First-principles data

compound  space group  system  method  remark  log10 of the solubility in Cl atoms per host atom (100 °C)  log10 of the solubility in Cl atoms per host atom (400 °C)  log10 of the solubility in Cl atoms per host atom (800 °C)
Ru  P63/mmc  Cl trapped at a vacancy, vacancies in equilibrium, under 1 bar of Cl2, if no compound forms  PBEsol on rescaled r2SCAN geometries  not checked against measurements  -50.8  -30.0  -20.3